Calculated properties

## Rh₃RuHf₄ [I4/mmm]
DFT-PBEsol results
formation energy: -0.80 eV per atom

## Ga₃RhSc₂ [P6₃/mmc]
DFT-PBEsol results
lowest optical phonon at the zone centre (negative if imaginary): 77.18 cm⁻¹

## SnW₂Ta [Ama2]
r2SCAN-L results
density of states within about 0.4 eV of the Fermi level: 0.445 states/eV per atom
energy of mixing from W3Sn and Ta3Sn in the Pm-3n structure: -71.22 meV/atom

## Ti₅Se₄ [I4/m], Pb-on-Ti substitution (7-fold site), 1 in 15
DFT-PBEsol results
density of states within about 0.4 eV of the Fermi level: 0.693 states/eV per atom

## Al₂Zn₃Pd₂ [C2/m]
DFT-PBEsol results
density of states within about 0.2 eV of the Fermi level: 0.190 states/eV per atom

## Pt₃MnO₈ [R3̄m], 2D sheet, 1 layer
DFT (LDA) results
remark: not the ground state
electron affinity: 6.44 eV

## SnTaS₃Se [P3m1], P-on-S substitution (site 2 of 3), 1 in 12
rVV10 results
remark: doubtful
substitution energy: 1.76 eV

## RhNb [Pmma], Hf-on-Nb substitution (site 2 of 2), 1 in 12
DFT (r2SCAN) results
substitution energy: -0.45 eV

## Hf3Ti2Se9Te [P3m1], neutral Ti vacancy (next to 6 Se), 45-atom cell, from the pure elements
DFT (r2SCAN) results
remark: doubtful: it includes the strain energy of another functional's geometry
formation energy: 5.07 eV

## HgCd₂BeTe₄ [Pmm2], neutral Te vacancy defect (next to 1 Be), 32-atom cell, from the pure elements
TPSS results
remark: doubtful: it includes the strain energy of another functional's geometry
formation energy: 1.62 eV

## (110)-oriented CdPo surface [F4̄3m], 14.2 Å film
N12-SX results
calculated smallest direct gap: 1.009 eV

## SiGe₂Sb₃Te₉ [Cm]
r2SCAN+rVV10 results
density of states within about 0.4 eV of the Fermi level: 0.440 states/eV per atom

## Sn₂Pd [Fm3̄m], neutral O in an interstitial position, 24-atom cell
optB88-vdW results
density of states within about 0.4 eV of the Fermi level: 0.389 states/eV per atom

## filled skutterudite Fe₄CaSb₁₂, Ge-on-Sb substitution, 1 in 24
DFT (r2SCAN) results
remark: doubtful
lattice constant a: 9.165 Å
mean distance from the doped site to its 2 nearest neighbours: 2.483 Å
change in volume per atom: 0.156 %

## (100)-oriented WCaO₄ surface [I4₁/amd], 11.0 Å film
DFT (r2SCAN) results
electron affinity: 3.10 eV

## Zr2Co2Sn, (100) film, about 11 Å thick (on the ordered crystal's own axes), with Ir for the outermost Co
hybrid DFT (HSE06) results
calculated band gap: 0.00 eV